First-principles data

Task: estimate the r2SCAN+U result for MnTeO3 (space group Pnma).
Answer: largest altermagnetic splitting between spin-up and spin-down bands 0.21 eV, average altermagnetic spin splitting 0.020 eV and energy of the lowest non-altermagnetic order relative to the lowest altermagnetic order 2.8 meV per magnetic atom